formula	symmetry	functional	electron effective mass [electron masses]
Sr7Mn4O12	P21/c	r2SCAN+U	2.60
K2CaMnCl6	R-3	r2SCAN+U+rVV10	8.00